ThSnTe$_{3}$ (space group P2$_{1}$/m)
functional: r2SCAN
bulk modulus B$_{0}$: 33 GPa

KH2PO3Te (space group Cm)
functional: PBEsol
Voigt–Reuss–Hill shear modulus: 13.37 GPa
isotropic Young's modulus in the Voigt–Reuss–Hill (VRH) scheme: 32.69 GPa
Hill-averaged Poisson ratio: 0.223
aggregate compressional wave velocity V$_{P}$: 3.443 km/s
v$_{t}$ (polycrystal): 2.056 km/s